Simulation summary

## Ba₂CdAs₂ (Cmc2₁, No. 36)
r²SCAN+rVV10 results
shear modulus: 23 GPa
Young's modulus: 58 GPa